Computed values

Crystal; System; Theory; Remark; Result
Al(dmap)I2 adsorbed on Al-terminated NiAl(100); dmap: 1-dimethylamino-2-propoxide; rev-vdW-DF2; some starts fell apart, so it may be short-lived; "minimum Al(ads)-Al(surf) bond distance 2.52 angstrom; shortest O–Al bond length between adsorbate and surface 1.90 angstrom; shortest N–Al bond length between adsorbate and surface 2.22 angstrom; shortest I–Al bond length between adsorbate and surface 2.82 angstrom; longest intra-adsorbate C-C bond length 1.54 angstrom; Al–O bond length in the adsorbate 1.88 angstrom"
AlH(CH3)2 at the Al-terminated (100) surface of RuAl precovered by 2.5 acac per nm²; 1.61 nm² cell, acac: acetylacetonate; rev-vdW-DF2; -; "minimum Al(ads)-Al(surf) bond distance 2.60 angstrom; shortest Al–Ru bond length between adsorbate and surface 2.63 angstrom; shortest C–Al bond length between adsorbate and surface 2.33 angstrom; shortest H–Al bond length between adsorbate and surface 1.78 angstrom; longest Al–C bond in the adsorbed species 2.13 angstrom; Al–H bond length in the adsorbate 1.75 angstrom"
AlH* on Al-terminated D0₂₃ (tI16) ZrAl3(110); -; rev-vdW-DF2; -; "minimum Al(ads)-Al(surf) bond distance 2.55 angstrom; Al–H bond length in the adsorbate 1.59 angstrom"